Calculated properties

Crystal; Space group; System; Theory; Result
ordered Mg₀.₅Cd₀.₅SiAs₂; Ama2; -; DFT-r2SCAN; "mass density 4.239 g/cm3; mean distance to the closest neighbouring atom 2.401 angstrom; length of lattice vector a 8.275 angstrom; b-axis lattice constant 8.319 angstrom; c-axis lattice parameter 11.21 angstrom"
CaMnO₂; P4/mmm; keeping the CaFeO₂ lattice; DFT-r2SCAN; "D(E) averaged from about 0.2 eV below to about 0.2 eV above E_F 0.183 states/eV per atom; average v_F 5.424 10⁵ m/s; spin polarisation of the electronic states near the Fermi level 13.41 %; largest local magnetic moment (spin contribution) 3.507 Bohr magnetons"